When an isolated sheet of SnSeS is calculated with PET-OMAD-S (machine-learned potential) (remark: doubtful: the cell and its end members may not have kept one structure), the enthalpy of mixing from the two-dimensional end members SnS2 and SnSe2 of the same structure type is 5.972 meV atom⁻¹. When an isolated sheet of ordered SnSe1.5S0.5 is calculated with DFT (r2SCAN) (remark: doubtful: the cell and its end members may not have kept one structure), the enthalpy of mixing from the two-dimensional end members SnS2 and SnSe2 of the same structure type is 5.159 meV atom⁻¹.